Simulation summary

r²SCAN with HSE06 band edges run on wurtz-stannite copper cadmium tin sulfide, Cu on the Sn site finished: unpaired-spin count for q = 0 = 3, unpaired-spin count for q = -1 = 2
r2SCAN meta-GGA run on potassium chlorate (KClO3) (#62), (100) slab, terminated by 2 O over K, from the bulk band edges finished: electron affinity χ = 0.7 eV
r2SCAN meta-GGA run on HfFeGa5 intermetallic (#123), (001) slab, terminated by HfGa over 2 Ga finished: WF = 4.2 eV
HSE06 hybrid DFT run on rutile (titanium dioxide), Mg dopant on a Ti site paired with a Mg dopant on a Ti site (remark: sensitive to the host's soft mode; Mg_Ti–Mg_Ti(-4) may not be converged) finished: metastable (3-/4-) charge transition level above the VBM = 0.40 eV, metastable (3-/4-) charge transition level below the CBM = 2.99 eV
r²SCAN with HSE06 band edges run on MgSnP2 (I-42d), Mg on Sn's site (remark: further charges may be stable) finished: (-/2-) charge transition level above the VBM = 0.73 eV, (-/2-) charge transition level below the CBM = 1.37 eV
r2SCAN meta-GGA run on iridium silicide (Ir3Si) (#140), single zirconium impurity atom (remark: it replaces Si) finished: enthalpy of dissolution per solute atom at saturation = 1.61 eV, volume change ΔV = 9.1 Å³ per solute atom
r2SCAN meta-GGA run on YHfRh2 intermetallic (#123), (001) slab, terminated by half a layer of Y over Rh finished: surface energy σ = 1.5 J m⁻²
r²SCAN with HSE06 band edges run on BaGa(BO3)F2 (#176), Cl dopant on an O site finished: (+/-) charge transition level above the VBM = 5.74 eV, (+/-) charge transition level below the CBM = 1.47 eV
r2SCAN meta-GGA run on RbVO2(SeO4)·3H2O(10-1) (#4), terminated by half a layer of Rb2O2 over H finished: isotropic surface stress f (tensile positive) = 0.1 N/m
HSE06 hybrid DFT run on alpha-gallium nitride, F dopant on a N site paired with a Ga vacancy defect finished: association energy (Fermi level at the valence band maximum, energy cost of separating the pair) = 1.14 eV, association energy (Fermi level in the middle of the gap, energy cost of separating the pair) = 3.38 eV, association energy (Fermi level at the conduction band minimum, energy cost of separating the pair) = 3.20 eV, association energy (neutral pair from neutral constituents, energy cost of separating the pair) = 5.66 eV
HSE06 hybrid DFT run on cubic gallium arsenide, Te dopant on an As site paired with an As vacancy defect (remark: Te_As–v_As can rearrange into a lower defect; shallow levels aren't counted) finished: highest thermodynamically stable charge state = 2 e
r2SCAN meta-GGA run on titanium gallium carbide (Ti6Ga2C) (#225), (111) slab, terminated by Ti3Ga over C finished: displacement of surface gallium atoms away from the middle of the slab = 0.04 Å, displacement of surface titanium atoms away from the middle of the slab = 0.00 Å
r²SCAN+rVV10 run on ZrxW1−xS2 (x = 0.952) (#164), configurationally random alloy finished: average magnitude of the local W spin moment (atomic spheres) = 0.95 μ_B
HSE06 hybrid DFT run on theta-alumina(20-1), terminated by Al over O, from the bulk band edges finished: ionization potential = 9.1 eV
r²SCAN+rVV10 with HSE06 band edges run on Cs2Ni3S4 (P63/mmc), Cl on S's site, site 4e at 0 0 0.15 (remark: further charges may be stable) finished: ZPL of the conduction-band-to-defect transition (initial charge state +1) = 1.33 eV, Franck–Condon relaxation energy on electron trapping by the +1 charge state = 0.37 eV, average phonon energy ⟨ħω⟩ for electron trapping at a defect of charge +1 = 26 meV, Huang–Rhys factor (lower bound) for electron capture in the +1 charge state = 14.6, classical nonradiative multiphonon (NMP) barrier for electron capture in charge state +1 = 0.61 eV, emission peak energy for radiative electron capture in charge state +1 = 0.95 eV
r²SCAN+rVV10 with HSE06 band edges run on dysprosium aluminum chloride (DyAl3Cl12) (#151), O dopant on a Cl site, site 6c at 0.28 0.13 0.38 (remark: 4f levels left out) finished: (+/0) charge transition level above the VBM = 0.47 eV, (+/0) charge transition level below the CBM = 5.23 eV, (0/-) charge transition level above the VBM = 1.24 eV, (0/-) charge transition level below the CBM = 4.47 eV